First-principles data

When B interstitial at the 60° 1/2⟨110⟩ dislocation in gold (Au) [#225] (slip vector 1/2⟨110⟩ on (111), line sense along ⟨110⟩, one defect per 8.7 Å of dislocation length) is calculated with DFT (PBEsol), the shortest interatomic distance to B in the bulk crystal is 2.15 Å and the q_Löwdin(B), bulk is -1.17 e.

When interstitial B at the C core of the basal 30° Shockley partial in SiC [P63mc] (4H polytype, Burgers vector 1/3⟨1-100⟩, line along ⟨11-20⟩, glide plane (0001), core structure: glide set, with its core atoms paired along the line, one defect per 12.3 Å of line) is calculated with r2SCAN meta-GGA, the distance between boron and its closest atom in the bulk, charge +1 is 1.74 Å and the Löwdin partial charge of B in the bulk for the +1 charge state is -0.25 e.